DFT results

crystal & space group & case & theory & remark & result \\
\hline
amorphous Si4O5N2 & - & reaction Si-O + HF → Si-F + H-O of one molecule with one Si-O bond, at one 1.64 Å bond picked for a low transition state, with the attacked Si bonded to 3 O and 1 N, and the leaving O to 2 Si at an angle of 125° to the bond & transition-state theory on r2SCAN+rVV10 & not checked against measurements; a learned potential made the glass; the attacked bond doesn't fully break; no tunnelling or back reaction & log₁₀(k0/s⁻¹) at 25 °C, with the zero-point term absorbed into the prefactor k0 14.3; log10 of the rate constant in s⁻¹ from the pre-reaction complex at 400 °C 9.4; log10(r/s⁻¹) for the per-bond rate r at 400 °C and an equilibrium gas pressure of 1 bar 4.0; log₁₀(k0/s⁻¹) at 400 °C, with the zero-point term absorbed into the prefactor k0 13.6; log10 of the rate constant in s⁻¹ from the pre-reaction complex at 900 °C 11.0; log10(r/s⁻¹) for the per-bond rate r at 900 °C and an equilibrium gas pressure of 1 bar 4.7 \\
Re at the coincidence interface of Mo(110) with β-Si3N4(0001) & - & one solute atom per 1.05 nm², matched at 15:2 surface cells, rotated by 19.5°, Si3N4 strained by 3.6% and 1.5% & RPBE & the same calculation in r2SCAN missed its lab check; an idealized interface, with no sites tried inside the Si3N4; the fracture surfaces are metastable & change in ideal work of separation per segregant atom, Rice-Wang thermodynamic model, segregant on the Mo fracture surface (negative if embrittling) 0.38 eV \\
HfN (hafnium nitride) & Fm-3m, #225 & randomly located nitrogen vacancy defects (V_N), 24% of N sites, equivalent to 12.0 per 100 total lattice sites & r2SCAN on PBEsol geometries & - & N(EF) 0.35 states/(eV atom) \\
the reaction CH2C(C)C(C)CH2O* + O* → CH2C(C)C(C)CHO* + OH* on Ru(0001) & - & - & rev-vdW-DF2 & not checked against measurements & ΔE of reaction with adsorbates at infinite separation 0.45 eV \\
a-Al₂O₃ with an OH site density of 7.2 sites/nm² & - & reaction O-H* + APTES → O-Si(OEt)2(C3H8N)* + EtOH (APTES = (3-aminopropyl)triethoxysilane), lateral cell area: 1.11 nm² & optB88-vdW//r2SCAN+rVV10 & not checked against measurements; one patch of a glass that a learned potential made; the slab has a lower form & energy of the adsorbed products relative to the separated reactants -2.97 eV; reaction energy from the separated reactants to the separated products -1.83 eV; annealed-surface reaction energy, separated reactants to separated products -2.10 eV; desorption energy E_des of the gas-phase product 1.14 eV \\
4-layer stack of BN in Ab Bc Ca Ab stacking & - & site order bottom to top, uppercase = anion, E_ext = D/ε0 along +z (up), fixed ions & DFT (LDA) & not checked against measurements & area-normalized OOP electronic polarizability over ε_0 (slope of the potential step ΔV vs. applied field) 8.33 Å \\
amorphous In-Ga-Zn oxide (In:Ga:Zn = 3:2:1) & - & metal with a share of the trapped electrons at an O vacancy holding one H (charge -1; with two electrons trapped on metals) & r2SCAN ΔSCF & not checked against measurements; a learned potential made the glass; most sites may ionize in a larger cell; some sites include a lasting rearrangement of the glass; most sites are probably less stable than at charge +1 & dispersion (1 s.d.) of indium 3d core-level shifts among the 9 such sites occupied by indium 0.30 eV \\
isolated Cl⁰–Rh⁰ atom pair & - & state: lowest found, energy reference: free atoms & scalar-relativistic r2SCAN & not checked against measurements & interaction energy at a separation of 2 Å -3.185 eV \\